According to DFT (LDA), MnFe4Pt4Ni (P4mm) (remark: not the ground state) has an electronic DOS in a window of about ±0.4 eV centered on the Fermi energy of 1.000 states/eV per atom, a spin polarization around the Fermi energy of -29.62 % and a largest local spin magnetic moment μ_spin of 3.339 μ_B.
At the DFT-HSE06 level, a neutral Sb-on-P antisite (site 1 of 2) in In5P3Sb2 (C2) (30-atom cell) shows a calculated largest energy gap near the Fermi level of 0.802 eV and a calculated energy gap between occupied and unoccupied states of 0.802 eV.